Simulation summary

AuInSn₂ (P6̄m2), Zn-on-Au substitution (Zn(Au)), with 25% zinc by DFT (r2SCAN) (remark: doubtful) -> electronic DOS in a window of about ±0.4 eV centered on the Fermi energy 0.490 states/eV per atom
η2-AlCu, (100) slab, 15.9 Å thick by DFT-PBE -> electronic DOS in a window of about ±0.2 eV centered on the Fermi energy 0.274 states/eV per atom
Cu₃InO₆Sc₂ (C2/m) by MACE-MPA-0+D3(BJ) (machine-learned potential) -> compression modulus 135 GPa
γ-CuI (F4̄3m), neutral vacancy on the Cu sublattice (V(Cu)), supercell size: 32 atoms, chemical potential limit: I-rich by PET-OMat-S+D3(BJ) (machine-learned potential) -> E_form -1.33 eV
rhombohedral LaAlO3 (R-3c), (11-20) surface, 8.0 Å film by SevenNet-0 (machine-learned potential) -> E_surf 1.18 J/m2
TaMnB4 (R3m), neutral Mn vacancy, under +1% of biaxial strain in the (0001) plane, 24-atom cell, from the pure elements by DFT-PBEsol -> E_form 2.88 eV
MoO₄W (Cmmm), (010) slab, 3.5 Å thick by DFT-PBEsol -> electronic DOS in a window of about ±0.2 eV centered on the Fermi energy 0.670 states/eV per atom
As₂SnZn (P4̄m2), Au-on-Zn substitution (Au(Zn)), site fraction 1/8 by r2SCAN+SOC (remark: doubtful: it includes the strain energy of another functional's geometry) -> ΔE_sub 1.30 eV